Computed values

Measurements on Ar (solid, Fm-3m) find a shear modulus of 1 GPa (76.8 K, Hill average of single-crystal elastic constants), a Young's modulus of 2.6 GPa (76.8 K, Hill average of single-crystal elastic constants) and a Poisson's ratio of 0.25 (0 K, sonic).
Q: What does rVV10 give for hcp Ar (P63/mmc)?
A: The G_VRH is 2.35 GPa, the Hill Young's modulus EH is 6.03 GPa, the ΔE vs. FCC is -0.01 meV per atom and the isotropic Poisson ratio (VRH) is 0.283.

Task: estimate the SevenNet-l3i5 (machine-learned potential) result for Zr4Ti4CdAg3 (I4mm).
Answer: ΔEf -0.10 eV per atom